Calculations on the first transition state in the aqueous oxidation of the Ge-Sn bond of Ge(OH)3-SnH3 (a cluster model of GeSn) by peracetic acid (3 further explicit waters, etchant at 1 mol/L, multistep oxidation; at this point: Ge-O forms) with B3LYP-D4/C-PCM (remark: a structure keeps a stray imaginary mode) yield a Ge–Sn_LG distance (LG: leaving group) of 2.634 Å, an abs(ν_imag) of 44 cm-1, a length of the forming Ge–O bond of 3.035 Å and a bond angle between the attacking and departing groups of 89 °.